With GGA-PBEsol, we obtain for ZrHfSrBaO6 (P4/mmm) (superlattice period 2 + 2) a calculated energy band gap of 3.29 eV.